Simulation summary

Calculations on Cs2WO2S2 (space group C2/c) with mTASK (remark: doubtful) yield a mh* (harmonic average over directions) of 3.181 mₑ.

With r²SCAN+rVV10, we obtain for BaPb2F6 (space group Immm, No. 71) (remark: doubtful) a mh* (harmonic average over directions) of 2.795 mₑ.

With LDA, we obtain for Ca2MgCd3Sb4 (space group Cm, No. 8) a mh* (harmonic average over directions) of 0.153 mₑ and a formation energy referenced to the P-3m1 phases of CaMg2Sb2 and CaCd2Sb2 of -5.311 meV/atom.

With HLE17, we obtain for HfSe2Br2 (space group P-1, No. 2) (remark: doubtful) a mh* (harmonic average over directions) of 2.023 mₑ.

Calculations on PbAl2Si2O8 (space group P-3, No. 147) with r2SCAN (remark: doubtful) yield a mh* (harmonic average over directions) of 2.502 mₑ.

With r2SCAN, we obtain for LaYIn2S6 (space group Pmn21) a mh* (harmonic average over directions) of 0.631 mₑ and a maximum zone-centre vibrational frequency of the computational cell of 326.8 cm^-1.

With PBEsol, we obtain for K3SbTe4 (space group I-43m, No. 217) (remark: doubtful: the gap is so narrow that the bands may be inverted) a mh* (harmonic average over directions) of 0.817 mₑ.

With WC, we obtain for BAl2P2Sb (space group P3m1, No. 156) a mh* (harmonic average over directions) of 0.273 mₑ.